First-principles data

We ran HSE06+D3 on a sheet of Ga2TeS (C2/m) (1 layer) and found that its conduction band minimum below the vacuum level is 3.84 eV.